Calculated properties

non-crystalline Ga-Zn oxide of metal composition Ga:Zn = 1:1, O atom (bonded to 1 Ga and 3 Zn at 1.86 to 2.25 Å), melt-quench model no. 7, without defects by LAK on r2SCAN geometries (remark: such values missed their lab check; a learned potential made the glass) => nuclear quadrupole coupling constant C_Q of ¹⁷O 2.20 MHz
Pd2Si (space group P-62m, No. 189), vacancy-assisted silver migration, substitutional on the Pd site, paired with V_Pd by RPBE on r2SCAN geometries (remark: the same calculation in r2SCAN missed its lab check) => activation energy of diffusion at a fixed vacancy concentration 1.09 eV
bixbyite-structure In2O3(111) surface hydroxylated with 3.4 bridge-bonded OH per nm², reaction O-H* + GaCl3 → O-GaCl2* + HCl (first ligand exchange), 1.78 nm² surface cell by HSE06-D3(BJ)//r2SCAN+rVV10 (remark: not checked against measurements) => ΔE_ads before reaction (negative if bound) -2.82 eV
elementary step Ru(OH)* + H* ⟶ Ru* + H2O* on Al/Ru-terminated RuAl(110) by harmonic transition-state theory on optB88-vdW//rev-vdW-DF2 (remark: the same calculation in rev-vdW-DF2 missed its lab check on barriers; the saddle is only one stage's, and another may be higher; DFT didn't follow the whole path) => common logarithm of the rate constant of the forward reaction in s⁻¹ per site, at 200 °C and unit coverages -2.5, common logarithm of the rate constant of the forward reaction in s⁻¹ per site, at 300 °C and unit coverages 0.1, common logarithm of the rate constant of the forward reaction in s⁻¹ per site, at 400 °C and unit coverages 1.9, common logarithm of the rate constant of the back reaction in s⁻¹ per site, at 300 °C and unit coverages 9.3
a shorted capacitor of tetragonal (P4mm) BaTiO3 (001) between Cr(001) electrodes, 16 cation planes thick, ending in TiO2 below and BaO above, bcc Cr strained to fit the film, abrupt single-domain model, polarized away from the top interface, planes counted from the interface that the polarization points away from by r2SCAN+rVV10 (remark: not checked against measurements) => Bader charge averaged over the cations in cation plane 13 1.56 e, Bader charge averaged over the cations in cation plane 14 2.27 e, Bader charge averaged over the cations in cation plane 15 1.57 e, Bader charge averaged over the cations in cation plane 16 1.85 e
Ba/W co-substituted Pca2₁ ZrO2 (Ba on 6.25% of cation sites, W on 6.25% of cation sites), all stresses relaxed to zero, one SQS model Zr28Ba2W2O64, homogeneous (not domain-wall) switching with polar and spacer layers swapped by r²SCAN (remark: the same calculation in r2SCAN+rVV10 missed its lab check; real films switch at far lower fields) => ideal coercive field from the steepest point of the switching energy profile, forward 6.9 MV/cm, homogeneous-switching coercive field from the path's steepest slope, backward 7.2 MV/cm
CW(01-12) surface (space group P-6m2, No. 187), WC-type structure, 16.1 Å thick slab, stepped surface, 5.79 × 5.82 Å cell, one of the two faces, C atom 0.49 Å below the topmost atom by r²SCAN (remark: r2SCAN probably overstates the clean faces' magnetism) => q_Bader -1.52 e, shortest carbon-tungsten distance 2.151 angstrom
β-Si3N4(0001) functionalized with 6.0 NH2 and 6.0 NH per square nanometer, reaction N-H* + N-Mg(C5H5)* → (N)2Mg* + CpH (later ligand exchange; following N-H* + MgCp2 → N-Mg(C5H5)* + CpH; the grafted Mg is bonded to one N and two NH2 of the surface), 1.50 nm² supercell by r2SCAN+rVV10 => energy of the slab's highest occupied state with respect to vacuum prior to reaction -5.00 eV, E_LUMO − E_vac of the slab before reaction -1.12 eV, change in outward dipole moment per cell from the initial surface to the transition state 0.69 e Å, Hirshfeld partial charge of the reacting N at the TS -0.37 e
polar orthorhombic HfO2 (space group Pca2_1, No. 29), (F(O) + F(O)) complex, charge +1, spin 1/2, on the O site with 3 Hf at a mean 2.10 Å and the O site with 3 Hf at a mean 2.10 Å, about C1 symmetry, nucleus: Hf with 7 O at 2.06 to 2.23 Å, 3.33 Å from the atom with the most spin by r2SCAN on HSE06 geometries (remark: hardly checked against measurements for such a metal; this charge is never the stable one; the electron may be partly the host's own; the orbital term is left out, and may be large; the isotropic part lacks core polarization) => Hf-177 isotropic HFCC -14.7 MHz, ¹⁷⁷Hf anisotropic hyperfine parameter b (A∥ = a + 2b) 1.74 MHz
reaction RuCp2* → Ru(cyclo[CCHCHCHCH])(Cp)* + H* on Ru(10-11) by harmonic transition-state theory on r2SCAN+rVV10//rev-vdW-DF2 (remark: the same calculation in rev-vdW-DF2 missed its lab check on barriers; an adsorbate's ring lies on the surface, and has nearly left its metal) => common logarithm of the rate constant of the back reaction in s⁻¹ per site, at 300 °C and unit coverages -17.7
polar orthorhombic (Pca21) HfO2 with Se on 3.12% of the anion sites, stress-free, Hf32O62Se2 cell by HSE06 => direction-averaged clamped-strain static permittivity 22.9, static dielectric constant for E ∥ a (long axis), clamped cell 20.1, strain-clamped static dielectric constant ε_bb 23.6, κ along the polar axis c (static, fixed strain) 25.1
clean Al(111) surface after addition of 10.9 Br/nm², recoil ejection of AlBr2 from the surface, 1.834 eV recoil of AlBr2 as a whole along the outward surface normal, 2 Al-Br bonds to the surface, Al 2.06 Å below the highest atom, 0.83 nm² cell, 0 K, single trajectory, departing fragment = kicked atoms plus any ligands still attached, minus any atoms that broke away by r2SCAN molecular dynamics (remark: may be off, as the trajectory didn't conserve energy well) => peak force opposing the fragment's departure 1.60 eV/Å, rise of the departing fragment at the greatest force 0.68 angstrom
aqueous cleavage of the Ga-O bond of Ga(OH)2(H2O)-OZn(OH)(H2O)2 (a cluster model of an oxide of In, Ga, Zn or Sn, such as IGZO or ITO) by HF2⁻, 3 additional explicit water molecules, 1 M etchant, pathway in which the metal first binds the incoming group by ωB97M-V/SMD//B3LYP-D4 (remark: this method missed its lab check; includes the metal's uptake of water; the metal may hold too few waters; forms with a further bridge, which can be much lower, were left out) => Gibbs energy ΔG of the post-reactive complex relative to the reactants at infinite separation (25 °C) -12.7 kJ/mol
IrAl (space group Pm-3m), Nb migration by the vacancy mechanism, on Ir's site, paired with a vacancy of Ir by PBEsol on r2SCAN geometries (remark: not checked against measurements) => impurity–vacancy binding energy (positive if attractive) -0.06 eV
gaseous AlH3(NCMe), name: (acetonitrile)trihydridoaluminium by binary-encounter-Bethe (BEB) theory on G0W0 levels//ωB97X-D3(BJ) (remark: not checked against measurements) => k_iz (Maxwellian, T_e = 2 eV) 4e-16 m³/s, k_iz (Maxwellian, T_e = 3 eV) 3e-15 m³/s, k_iz (Maxwellian, T_e = 5 eV) 1.8e-14 m³/s, k_iz (Maxwellian, T_e = 10 eV) 8.5e-14 m³/s
gas-phase ion-pair formation e⁻ + AsPhCl2 → AsCl2⁻ + Ph⁺ + e⁻ by CCSD(T)//ωB97X-D3(BJ) (remark: not checked against measurements; a ground state's spin is unsure) => thermochemical threshold at 0 K 9.59 eV